Computed values

## HNiO<sub>2</sub> (No. 31)
BEEF-vdW results
reflectance at 589 nm: 32.56 %
refractive index at 589 nm: 2.659
extinction coefficient at 589 nm: 1.544
refractive index at 193 nm: 0.918
extinction coefficient at 193 nm: 1.217